Computed values

We ran PBEsol on HSE06 geometries on platinum on the aluminum site (Pt_Al) in alpha-aluminum oxide (charge -2, spin 1/2, about C1 symmetry, nucleus: Pt with 3 O at 2.01 to 2.12 Å, part of the defect and with the most spin) (remark: transition-metal guests' couplings missed their lab check; this charge is never the stable one; much of the isotropic part may be the PAW potential's error; the orbital term is left out, and may be large) and found that its isotropic ¹⁹⁵Pt hyperfine coupling constant A_iso is 851 MHz.
When Pt on Si's site in 4H-SiC (space group P63mc) (4H polytype, charge -2, spin 1, on the hexagonal site of Si, about C3v symmetry, nucleus: Pt with 4 C at 2.09 to 2.13 Å, part of the defect and with the most spin) is calculated with PBEsol on HSE06 geometries (remark: transition-metal guests' couplings missed their lab check; the ground state is unsure; a mean over unlike nuclei or directions; much of the isotropic part may be the PAW potential's error; the orbital term is left out, and may be large), the isotropic ¹⁹⁵Pt hyperfine coupling constant A_iso is -245 MHz.